corundum (aluminum oxide), La–La complex (La_{Al}–La_{Al}), charge -1, spin 1/2, about C1 symmetry, nucleus: O with 3 Al at 1.79 to 1.98 Å and 1 La at 2.20 Å, 2.2 Å from the atom with the most spin / PBEsol on HSE06 geometries / ¹⁷O Fermi contact term -45.4 MHz / anisotropic ¹⁷O hyperfine coupling constant b (A∥ = a + 2b) -3.71 MHz / C_Q(¹⁷O) 3.77 MHz / spin density integrated over the atom's Voronoi cell 0.066 electrons
wurtzite Zn0.67Mg0.33O with gallium substituted on 8.33% of cation sites and a compensating cation-vacancy concentration of 4.17% of cation sites, stress-free, one quasi-random Zn26Mg16Ga4O48 cell / r2SCAN+rVV10 (remark: not checked against measurements) / stiffened longitudinal acoustic velocity along c 6.31 km/s
amorphous ternary oxide containing indium and gallium in a mole ratio of 1 to 2, O atom (bonded to 3 Ga; 3.19 Å from the defect) at an O vacancy holding one H (charge -1; as H on metal; the missing O was bonded to 1 In and 2 Ga; nearest metals Ga at 1.8 Å, In at 2.1 Å, Ga at 2.4 Å, In at 3.0 Å and Ga at 3.6 Å) / HSE06 on r2SCAN geometries (remark: such values missed their lab check; a learned potential made the glass; it may ionize in a larger cell; metals trap two of the electrons, and in HSE06 such forms are almost never as stable as charge +1) / ¹⁷O NMR quadrupolar coupling parameter C_Q 6.21 MHz
HCOO on EtCp-precovered Ru(10-15) (1.8 EtCp/nm²), 1.69 nm² cell / optB88-vdW//rev-vdW-DF2 (remark: the same calculation in rev-vdW-DF2 missed its lab check on clean surfaces) / ΔE_f (vs. H2O(g), CH4(g), H2(g)) -0.19 eV
HZO (HfZrO4) (space group #7), Ta substitutional on Hf, polar orthorhombic phase, Hf and Zr in alternate (001) planes, charge -2, spin 1/2, about C1 symmetry, nucleus: Ta with 6 O at 2.06 to 2.36 Å, part of the defect and with the most spin / HSE (remark: transition-metal guests' couplings missed their lab check; this charge is never the stable one; much of the isotropic part may be the PAW potential's error; the PAW potential made test molecules' isotropic parts too large; the orbital term is left out, and may be large; the isotropic part lacks core polarization; in a test radical the isotropic part was over 25% off the all-electron value) / smallest-magnitude principal value of the ¹⁸¹Ta hyperfine coupling tensor -109 MHz / intermediate-magnitude principal value of the ¹⁸¹Ta hyperfine coupling tensor -222 MHz / ¹⁸¹Ta hyperfine tensor principal value of largest magnitude -273 MHz
diamond-cubic Ge (space group Fd-3m), interstitial C, at the measured lattice, charge +1, spin 1/2, about C2v symmetry, nucleus: Ge with 1 C at 1.86 Å and 2 Ge at 2.39 Å, 1.86 Å from the atom with the most spin / r2SCAN on HSE06 geometries (remark: the isotropic part lacks core polarization) / ⁷³Ge isotropic HF parameter a 11.1 MHz / uniaxial part (A∥ − A_iso)/2 of the Ge-73 hyperfine tensor 0.47 MHz
zincblende Zn0.67Mg0.33O with 4.17% Ce and 4.17% charge-compensating vacancies on the cation sublattice, stress-free, one quasi-random Zn28Mg16Ce2O48 cell / r2SCAN+rVV10 / effective CN of Zn 4.0 / mean bond length around Zn 1.969 Å / effective CN of Mg 4.0 / mean bond length around Mg 1.958 Å / effective CN of Ce 4.6 / mean bond length around Ce 2.198 Å
reaction in which HCl cleaves the Ge–N bond of GeF3-NHGe(OH)3, a model fragment of an oxidised germanium nitride surface, in an aqueous medium, 3 further explicit waters, etchant at 1 mol/L, its parts already together, associative path / ωB97M-V/C-PCM//B3LYP-D4 (remark: this method missed its lab check) / ΔG for forming the fourth intermediate, an adduct, from the isolated reactants at 25 °C -39.2 kJ mol⁻¹ / relative Gibbs energy of the post-reaction complex (25 °C, separated reactants as zero) -56.5 kJ mol⁻¹
migration of C interstitials along the (011) twin boundary in TiSi2 with the C54 structure, with a the shortest axis and c the longest / GGA-PBEsol (remark: not checked against measurements) / E_seg relative to the same defect in bulk TiSi2 (negative = bound) -0.18 eV
SnSSe/ZrSe2 heterobilayer (top/bottom) in AbC/AcB stacking, upper layer S-Sn-Se bottom to top, sites lettered from the bottom, anions in capitals, strained to a common lattice / optB86b-vdW (remark: not checked against measurements; rough, as the gap is nearly or fully closed) / VBM relative to the vacuum level above -5.370 eV / E_CBM − E_vac (top side) -5.277 eV
amorphous La2Si2O7, reaction Si-O + HF → Si-F + H-O of one molecule with one Si-O bond, mean over 2 typical bonds / r2SCAN+rVV10 (remark: barely checked against measurements; a learned potential made the glass; probably about 0.2 eV too low, to judge by coupled cluster on molecules; the search is unsure in glasses with a metal; many such bonds gave no path; the molecule may have easier ways to react; at some sites the attacked bond doesn't fully break; includes the molecule's move from another atom, where it may react more easily) / ΔE‡ relative to the molecule's lowest minimum beside the bond 0.87 eV
β-Ga2O3 (space group C2/m), C on O's site next to a vacancy of O, on the O site with 4 Ga neighbours at a mean 2.01 Å and the O site with 3 Ga neighbours at a mean 1.87 Å, net spin 1 μB at charge -1 and 0 μB at charge -2, in a metastable form at charge -1 / DD-r2SCAN (remark: one charge is never the lowest (negative U); the host also self-traps holes; such values missed their lab check) / classical (Franck-Condon) emission energy for radiative hole capture at charge -2 2.75 eV / vertical valence-band-to-defect transition energy, initial charge -1 5.26 eV